Calculated properties

Formula  Symmetry  Method  Density of states N(E) averaged over approximately E$_F$ ± 0.4 eV [states/eV per atom]  Degree of spin polarisation around E$_F$ [%]  Largest local spin magnetic moment μ$_{spin}$ [μ_B]
SnNi$_6$Cr  No. 123  r2SCAN+rVV10  1.014  37.17  2.417